DFT results

cubic Rh (rhodium) in Fm-3m, Sb dissolved | optB86b-vdW on r²SCAN geometries (remark: the same calculation in r2SCAN missed its lab check on differences between solutes) | equilibrium Ea for diffusion via vacancies, from the ground-state site 3.53 eV
the gas-phase dissociative ionization e⁻ + Hf(EtCp)(NMe2) → Hf(EtCp) + NMe2⁺ (rearranged) + 2 e⁻ | B2GP-PLYP-D3(BJ)//ωB97X-D3(BJ) (remark: not checked against measurements; spin-contaminated) | Eth (thermochemical, 0 K) 9.71 eV
the first transition state in the aqueous oxidation of the Si-H bond of Si(GeH3)3-H (a cluster model of SiGe) by H2O2 with NH3, 3 further explicit waters, etchant at 1 mol/L, its parts already together, multistep oxidation; at this point: Si-O forms | B3LYP-D4/C-PCM | interatomic distance r(Si-H) for the bond to the departing group 1.485 Å | magnitude of the imaginary frequency ν‡ 82 1/cm | d(Si–O) of the forming bond 2.301 Å | entering group–reaction centre–leaving group angle 80 °
buckled-dimer Si0.5Ge0.5(100)p(2×2) surface without adsorbates, C atom (bonded to 2 F and C, and to Ge of the surface) of intact adsorbed hexafluorobutadiene, surface coverage 0.82 nm⁻² | HSE06 ΔSCF on r²SCAN+rVV10 geometries (remark: its lab check passed, but had no case like this; one random arrangement of the alloy) | C 1s BE (vs. E_vac of the adsorbate-free surface, one-point calibration to experiment) 293.69 eV